DFT results

GeSiO4 [Cmmm] was studied in r2SCAN+rVV10, where its theoretical band gap equals 4.1 eV.